[PBEsol] GaZr4N3 [P63/mmc], (10-10) surface: E_vac − E_F = 3.16 eV
[r2SCAN] CuZnZrTe3 [C2/m], (20-1)-oriented surface: E_vac − E_F = 3.89 eV
[r2SCAN] CuBe4Al [F-43m], (110) surface: E_vac − E_F = 4.42 eV
[r2SCAN] PrMg2Ni7Al2 [R-3m], (11-26)-oriented surface, nonmagnetic calculation: E_vac − E_F = 3.93 eV
[PBEsol] Zr5CuIn3 [P-62m], (10-10)-oriented surface: E_vac − E_F = 4.48 eV
[r2SCAN+rVV10] RaSc2O2 [I4/mmm], (102)-oriented surface: E_vac − E_F = 2.67 eV
[r2SCAN+rVV10] Ni4Pt5 [C2/m], (310)-oriented surface: E_vac − E_F = 5.25 eV
[r2SCAN+rVV10] BiInO2 [P6_3/mmc], (10-10)-oriented surface: E_vac − E_F = 3.86 eV
[r2SCAN] Ca2Nb3O8 [C2/m], (100)-oriented surface: E_vac − E_F = 2.19 eV
[r2SCAN] ThOs2Ge2 [I4/mmm], (103)-oriented surface: E_vac − E_F = 4.41 eV
[r2SCAN] MnNi5P [P4/mmm], (001)-oriented surface: E_vac − E_F = 5.26 eV
[PBEsol] Pt5Ge2 [C2/c], (010)-oriented surface: E_vac − E_F = 5.21 eV
[r2SCAN] HfCuGa [P6_3/mmc], (10-13)-oriented surface: E_vac − E_F = 3.88 eV
[r2SCAN] ScPd2Sn2 [Pmmn], (010)-oriented surface: E_vac − E_F = 4.06 eV
[r2SCAN] V2WMo [F-43m], (210) surface: E_vac − E_F = 4.13 eV
[r2SCAN] Rh2CdGe [P4/mmm], (001)-oriented surface: E_vac − E_F = 3.79 eV